KSr₂AsCl₂ [P6̄m2] was studied in PBEsol, where its effective mass of electrons equals 0.25 m_0.

Within PBE, CoF2 [P42/mnm] (remark: not the ground state; doubtful) is found to have an effective mass of electrons of 5.70 m_0.

Ga₂Al₂SbPAs₂ [Ama2] was studied in r2SCAN, where its effective mass of electrons equals 0.16 m_0.

monoclinic HfO₂ was studied in WC, where its effective mass of electrons equals 1.43 m_0.

Within LDA, ordered Ga₀.₅Al₀.₅N [Cm] (+1% uniaxial deformation along [010]) is found to have an effective mass of electrons of 0.26 m_0.

Within optB88-vdW, Sb₂Te₃ [Pnma] (+1.2% uniaxial deformation along [001]) (remark: doubtful: the k-points may have missed a band edge, or a crossing of bands) is found to have an effective mass of electrons of 0.10 m_0.

Within PBEsol, MgZn2O3 [R3] is found to have an effective mass of electrons of 0.22 m_0.

brownmillerite Sr₂In₂O₅ [Ima2] was studied in r2SCAN, where its effective mass of electrons equals 0.32 m_0.

Within LDA, Na₂O [Pnma] (+2% uniaxial deformation along [100]) is found to have an effective mass of electrons of 0.28 m_0.

A sheet of PbCdBr4 (+0.5% biaxial strain in its plane) was studied in PBE, where its effective mass of electrons equals 0.54 m_0.

Within r2SCAN, In₂S₃ [Cc] is found to have an effective mass of electrons of 0.24 m_0.

GeHf2O6 [C2] was studied in PBEsol, where its effective mass of electrons equals 0.63 m_0.